First-principles data

Ir on Zr's site in amorphous Zr41Si11N48, mean over sites by DFT-r2SCAN (remark: not checked against measurements; a learned potential made the glass; some hops don't start from their lowest state; only 1 site gave a value; sites were chosen for an easy hop of the host's atom) => binding energy to a neighbouring Zr vacancy (positive if they attract) -1.47 eV, activation energy of the vacancy hop relative to Zr's own (barrier difference less binding) -0.82 eV